First-principles data

initially adsorbate-free Cu(111) slab with Cl added at an areal density of 9.1 nm⁻², recoil ejection of CuCl from the surface, outward normal recoil on the CuCl moiety as a whole, bridging ligands shared with neighbours included, surface coordination 9 Cu-Cu/2 Cu-Cl/2 Cl-Cu, Cu 1.60 Å down from the highest atom, 0.66 nm² surface cell, 0 K, 5.297 eV, one trajectory
functional: r2SCAN molecular dynamics
magnetic moment within the CuCl's atomic spheres (at 150.13 fs): 0.00 μB
magnetic moment within the CuCl's atomic spheres (at 181.39 fs): 0.00 μB
magnetic moment within the CuCl's atomic spheres (at 221.58 fs): 0.00 μB
magnetic moment within the CuCl's atomic spheres (at 270.7 fs): 0.00 μB